1. Cd₂SeS (space group P3m1): r2SCAN and r2SCAN+rVV10 (remark: signs depend on the cell's orientation) ionic Pockels coefficient r33 1.03 pm/V, ionic Pockels coefficient r13 -0.58 pm/V, ionic Pockels coefficient r51 -0.52 pm/V, ionic Pockels coefficient r22 -0.08 pm/V
2. MgGaF5 (space group C2221): r2SCAN meta-GGA (remark: signs depend on the cell's orientation) ionic Pockels coefficient r52 0.54 pm/V, ionic Pockels coefficient r63 0.27 pm/V, ionic Pockels coefficient r41 -0.18 pm/V
3. Te2SO7 (space group Pmn21): r2SCAN and r2SCAN+rVV10 (remark: signs depend on the cell's orientation) ionic Pockels coefficient r33 9.26 pm/V, ionic Pockels coefficient r23 5.59 pm/V, ionic Pockels coefficient r13 4.82 pm/V, ionic Pockels coefficient r42 2.19 pm/V, ionic Pockels coefficient r51 -0.77 pm/V
4. Zn₂OS (space group I4̄2d): r2SCAN meta-GGA (remark: signs depend on the cell's orientation) ionic Pockels coefficient r41 -0.14 pm/V, ionic Pockels coefficient r63 -0.08 pm/V